Calculated properties

Within DFT-PBE, the (110) surface of Fe2CuNi [P4/mmm] (7.1 Å film) is found to have an electron work function of 4.48 eV. Within GW (G₀W₀@PBE), rhombohedral LaAlO3 [R-3c] is found to have a calculated E_g of 5.83 eV. Measurements on LaAlO3 (R-3c) find a band gap of 5.6 eV (perovskite). a (110)-oriented CsCl-type cobalt aluminide surface (slab thickness = 10.0 Å) was studied in DFT-r2SCAN, where its electronic density of states near the Fermi level (within about 0.2 eV) equals 0.541 states/eV per atom. Within AM05, a (110)-oriented tetragonal FeCo2Ni3 surface [P4mm] (slab thickness = 5.2 Å) (remark: doubtful: it includes the strain energy of another functional's geometry) is found to have an E_surf of 3.07 J/m2. Within DFT-PBEsol, a (110)-oriented film of FePt (iron platinum) (thickness of about 8 Å, with substitution of the outermost Fe by Ni) is found to have an electronic density of states near the Fermi level (within about 0.2 eV) of 0.832 states/eV per atom, a spin polarization near E_F of -25.56 % and a maximum site-projected spin moment of 3.088 μ_B. Within DFT-PBEsol, spinel FeSc2S4 (remark: doubtful: it includes the strain energy of another functional's geometry) is found to have an enthalpy of formation of -1.41 eV per atom. The (11-20) surface of CsInO2 [P63/mmc] (8.5 Å film) was studied in DFT-PBEsol, where its electron affinity equals 1.84 eV. MgCdAlGa3O8 [R3m] was studied in DFT-PBEsol, where its average volume per atom equals 10.8 Å3/atom. Within DFT-r2SCAN, Cd replacing Al in rhombohedral In2Ga2AlSb5 [R3m] (substituted fraction x = 1/4) is found to have an a-axis length of 4.464 Å, a unit-cell parameter c of 55.06 Å, a mean dopant-site bond length (CN = 4) of 2.783 Å and a relative change in volume per atom of 0.485 %. Within DFT (LDA), a neutral O vacancy (next to 2 Al and 1 Ge) in monoclinic Al4GeO8 [C2/m] (26-atom cell, μ_i = μ_i(pure element)) (remark: doubtful: it includes the strain energy of another functional's geometry) is found to have a formation energy E_f of 6.03 eV. Within DFT-PBEsol, Si2CGe [P3m1] is found to have an a-axis length of 3.420 Å, a unit-cell parameter c of 5.926 Å, a ρ_calc of 3.896 g/cm^3, an average nearest-neighbor distance of 2.033 Å and a closest atom–atom distance of 1.909 Å. Within rev-vdW-DF2, a (001)-oriented orthorhombic Ta2NbSi6 surface [C222] (slab thickness = 6.6 Å) (remark: doubtful: it includes the strain energy of another functional's geometry) is found to have an E_surf of 2.66 J/m2.